First-principles data

Calculations on pyrite-type RuS2 (space group Pa-3) with PBEsol yield a hole mass (harmonic mean over directions) of 0.945 m_e.

With PBE, we obtain for In4Al3P3As4 (space group R3m) (-0.5% (0001) biaxial strain) (remark: doubtful: the gap is so narrow that the bands may be inverted) a hole mass (harmonic mean over directions) of 0.111 m_e.

Calculations on Ba2Al4AsP3 (space group P21) (-1.5% uniaxial strain parallel to [100]) with r2SCAN+D3(BJ)+SOC yield a hole mass (harmonic mean over directions) of 0.818 m_e.

With PBE, we obtain for BaTiO3 (barium metatitanate) (space group C2221) (+1.5% uniaxial strain parallel to [001]) a hole mass (harmonic mean over directions) of 1.792 m_e, an energy relative to the unstrained cell of 1.979 meV/atom and a uniaxial stress, positive in tension of 3.259 GPa.

Calculations on TiSi3O8 (space group C2/m) with GLLB-SC yield a hole mass (harmonic mean over directions) of 1.752 m_e.

With GFN1-xTB (tight binding), we obtain for ordered W0.75Mo0.25Se2 (space group P-6m2) a hole mass (harmonic mean over directions) of 0.798 m_e.

With PBEsol, we obtain for ordered Hf0.25Zr0.75O2 (space group I-42m) (at p = 12 GPa) a hole mass (harmonic mean over directions) of 1.083 m_e.

Calculations on SnZnSe2 (space group P-6m2) with r2SCAN+rVV10+SOC yield a hole mass (harmonic mean over directions) of 0.393 m_e.